DFT results

RPBE gives W [Pm$\bar{3}$n] (A15 structure, in shear on (001) along [110], other stresses relaxed) (remark: the same calculation in r2SCAN missed its lab check; in r2SCAN an instability sets in before the peak) an ideal shear strength (first peak of the true stress) of 21.3 GPa.
HSE06 on r2SCAN geometries gives ZnTe [F$\bar{4}$3m] (in shear on (111) along [11-2], other stresses relaxed) (remark: the same calculation in r2SCAN missed its lab check; a rough estimate, from a coarse k-mesh; another distortion may set in much earlier) an ideal shear strength (estimated at r2SCAN's peak strain) of 4.16 GPa.
HSE06 on r2SCAN geometries predicts that BaF$_{2}$ [Fm$\bar{3}$m] (fluorite-type structure, in shear on (001) along [100], other stresses relaxed) (remark: the same calculation in r2SCAN missed its lab check; in r2SCAN an instability sets in before the peak) has an ideal shear strength (estimated at r2SCAN's peak strain) of 8.32 GPa.
optB88-vdW predicts that HfS$_{2}$ [P$\bar{3}$m1] (1T polytype, in shear on (0001) along [2-1-10], other stresses relaxed) (remark: the same calculation in r2SCAN+rVV10 missed its lab check; the indices depend on the axes' setting, which may be turned 180° about c from the usual one) has an ideal shear strength (first peak of the true stress) of 0.50 GPa.
GGA-PBEsol gives InAs [F-43m] (in shear on (001) along [100], other stresses relaxed) (remark: the same calculation in r2SCAN missed its lab check) an ideal shear strength (first peak of the true stress) of 7.17 GPa.
GGA-PBEsol predicts that CaO [Fm$\bar{3}$m] (in shear on (110) along [1-10], other stresses relaxed) (remark: the same calculation in r2SCAN missed its lab check; in r2SCAN an instability sets in before the peak) has an ideal shear strength (first peak of the true stress) of 11.9 GPa.
r2SCAN meta-GGA gives CuZn [Pm-3m] (in shear on (110) along [1-11], other stresses relaxed) (remark: this method missed its lab check; so low a stress is rough, and there may be a later peak) an ideal shear strength (first peak of the true stress) of 0.70 GPa and a ratio of the ideal strength to the shear modulus of 0.060.
r2SCAN meta-GGA predicts that Ru [Fm$\bar{3}$m] (under a constant hydrostatic pressure of 4 GPa, in shear on (111) along [11-2], other stresses relaxed, stress and strain counted from the hydrostatic state) (remark: not checked against measurements; in r2SCAN an instability sets in before the peak) has an ideal shear strength (first peak of the true stress) of 24.7 GPa and an engineering shear strain at the peak stress of 21 %.
HSE06 on r2SCAN geometries gives SnO2 [P42/mnm] (rutile-type structure, in shear on (010) along [001], other stresses relaxed) (remark: the same calculation in r2SCAN missed its lab check; another distortion may set in much earlier) an ideal shear strength (estimated at r2SCAN's peak strain) of 23.3 GPa.
HSE06 on r2SCAN geometries predicts that SiC [F-43m] (in shear on (110) along [1-10], other stresses relaxed) (remark: the same calculation in r2SCAN missed its lab check; another distortion may set in much earlier) has an ideal shear strength (estimated at r2SCAN's peak strain) of 45.3 GPa.
HSE06 on r2SCAN geometries predicts that an ordered alloy with aluminum at a site fraction x = 1/8 on the indium sublattice of InP [F$\bar{4}$3m] (neutral In7AlP8 cell of symmetry F-43m, in shear on (111) along [11-2], other stresses relaxed) (remark: not checked against measurements; earlier instabilities weren't tested) has an ideal shear strength (estimated at r2SCAN's peak strain) of 5.62 GPa.
r2SCAN meta-GGA gives BAs [F-43m] (in shear on (001) along [110], other stresses relaxed) (remark: this method missed its lab check) an ideal shear strength (first peak of the true stress) of 29.2 GPa and a ratio of the ideal strength to the shear modulus of 0.187.
r2SCAN meta-GGA gives TaSi$_{2}$ [P6$_{2}$22] (C40 structure, in shear on (0001) along [01-10], other stresses relaxed) (remark: this method missed its lab check) an ideal shear strength (first peak of the true stress) of 21.9 GPa and a ratio of the ideal strength to the shear modulus of 0.146.
RPBE gives an ordered alloy with aluminum at a site fraction x = 1/16 on the germanium sublattice of Ge [Fd$\bar{3}$m] (neutral Ge15Al cell of symmetry F-43m, in shear on (111) along [11-2], other stresses relaxed) (remark: not checked against measurements; earlier instabilities weren't tested) an ideal shear strength (first peak of the true stress) of 4.85 GPa, an engineering shear strain at the peak stress of 28 % and a change in the ideal shear strength from the pure host's of -1.9 %.
RPBE gives BN [P6$_{3}$mc] (wurtzite structure, in shear on (10-10) along [-12-10], other stresses relaxed) (remark: the same calculation in r2SCAN missed its lab check) an ideal shear strength (first peak of the true stress) of 66.6 GPa.
r2SCAN meta-GGA gives AuSn [P63/mmc] (NiAs-type structure, in shear on (0001) along [1-100], other stresses relaxed) (remark: this method missed its lab check) an ideal shear strength (first peak of the true stress) of 2.69 GPa and a ratio of the ideal strength to the shear modulus of 0.098.